DFT results

Compound & Space group & Case & Functional & Result \\
\hline
Pt$_3$Se$_4$ (platinum selenide) & #141 & point defect Ni$_\text{Pt}$ (6-fold site), 1 out of 12 & DFT (LDA) & density of states within about 0.4 eV of the Fermi level 0.394 states/eV per atom \\
Nb$_3$B$_2$ (niobium boride) & #127 & point defect Ga$_\text{B}$, 1 out of 12 & DFT-PBEsol & density of states within about 0.4 eV of the Fermi level 0.333 states/eV per atom \\
intermetallic ZrAg$_2$In & #99 & point defect In$_\text{Zr}^{×}$, simulation box of 32 atoms & DFT (r2SCAN) & density of states within about 0.4 eV of the Fermi level 0.485 states/eV per atom \\
MgSn$_4$Se$_5$ (magnesium tin selenide) & #12 & point defect Bi$_\text{Sn}$ (site 2 of 2), 1 out of 12 & DFT-PBEsol & density of states within about 0.4 eV of the Fermi level 0.189 states/eV per atom \\
K8Na3Tl13 & R-3m & neutral Na-on-Tl antisite (next to 5 K, 1 Na and 6 Tl), 24-atom cell & HLE17 & density of states within about 0.4 eV of the Fermi level 0.422 states/eV per atom \\
Ca4Al3Si & Pmm2 & neutral Al-on-Si antisite, 32-atom cell & hybrid DFT (HSE06) & density of states within about 0.4 eV of the Fermi level 0.471 states/eV per atom \\
Na$_4$TcO$_5$ (sodium technetium oxide) & #79 & point defect Va$_\text{Na}^{×}$, simulation box of 30 atoms & DFT (r2SCAN) & density of states within about 0.4 eV of the Fermi level 0.407 states/eV per atom \\
Ga$_3$In$_3$P$_2$Sb$_4$ & #8 & - & HISS & density of states within about 0.4 eV of the Fermi level 0.031 states/eV per atom \\
intermetallic Ta$_3$W$_{13}$ & #38 & point defect Hf$_\text{Ta}$ (next to 2 Ta and 6 W), 1 out of 6 & DFT (r2SCAN) & density of states within about 0.4 eV of the Fermi level 0.373 states/eV per atom \\
intermetallic LaSc$_4$Ni$_5$ & #123 & - & DFT (r2SCAN) & density of states within about 0.4 eV of the Fermi level 0.656 states/eV per atom \\
fluorite-type Sn$_2$Pt & - & point defect Ta$_\text{Sn}$, 1 out of 16 & DFT (LDA) & density of states within about 0.4 eV of the Fermi level 0.402 states/eV per atom \\
intermetallic RuAgSn$_4$ & #69 & point defect Ge$_\text{Sn}$, 1 out of 16 & hybrid DFT (HSE06) & density of states within about 0.4 eV of the Fermi level 0.285 states/eV per atom \\
intermetallic Fe$_2$NiGa & #123 & - & GAM & density of states within about 0.4 eV of the Fermi level 0.721 states/eV per atom; spin polarisation near the Fermi level -57.81 %; largest spin moment on one atom 2.612 μB \\
intermetallic MoCo$_2$Al & #225 & point defect Al$_\text{Co}^{×}$, simulation box of 32 atoms & hybrid DFT (HSE06) & density of states within about 0.4 eV of the Fermi level 0.326 states/eV per atom; spin polarisation near the Fermi level 76.42 %; net spin moment of the cell 24.13 μB; largest spin moment on one atom 1.785 μB \\
intermetallic La$_2$Ga$_2$Sn & #127 & point defect Zn$_\text{Ga}$, 1 out of 12 & HSE03 & density of states within about 0.4 eV of the Fermi level 0.505 states/eV per atom \\
Y$_2$MnAuC (yttrium manganese gold carbide) & #123 & point defect N$_\text{C}$, 1 out of 6 & SOGGA & density of states within about 0.4 eV of the Fermi level 0.656 states/eV per atom; net spin moment of the cell 0.001 μB; largest spin moment on one atom 2.923 μB \\
intermetallic Pd$_5$Au$_2$Cu & #55 & point defect Pd$_\text{Cu}^{×}$, simulation box of 32 atoms & optB88-vdW & density of states within about 0.4 eV of the Fermi level 1.115 states/eV per atom \\
Sc$_2$IrPd$_3$Si$_4$ (scandium iridium palladium silicide) & #115 & - & DFT (r2SCAN) & density of states within about 0.4 eV of the Fermi level 0.394 states/eV per atom \\
Ni2In5Au3Ag2 & Imm2 & - & DFT-PBEsol & density of states within about 0.4 eV of the Fermi level 0.391 states/eV per atom \\
intermetallic TiVMo$_6$ & #123 & point defect Nb$_\text{V}$, 1 out of 4 & r²SCAN+SOC & density of states within about 0.4 eV of the Fermi level 0.623 states/eV per atom \\
intermetallic Hf$_3$Cu & #123 & point defect Mo$_\text{Hf}$ (13-fold site), 1 out of 24 & HSEsol & density of states within about 0.4 eV of the Fermi level 0.670 states/eV per atom \\
Zr$_2$Pt$_3$NiSi$_4$ (zirconium platinum nickel silicide) & #115 & point defect Va$_\text{Si}^{×}$ (site 2 of 3), simulation box of 40 atoms & hybrid DFT (HSE06) & density of states within about 0.4 eV of the Fermi level 0.346 states/eV per atom \\
B1 indium mononitride & - & - & DFT-PBEsol & density of states within about 0.4 eV of the Fermi level 0.146 states/eV per atom; shear modulus (Hill average) 104.7 GPa; Young's modulus (Hill average) 262.9 GPa; elastic constant C11 287.8 GPa; elastic constant C12 124.7 GPa; elastic constant C44 123.8 GPa \\
Pt3CuAl2 & P4/mmm & - & BEEF-vdW & density of states within about 0.4 eV of the Fermi level 0.313 states/eV per atom \\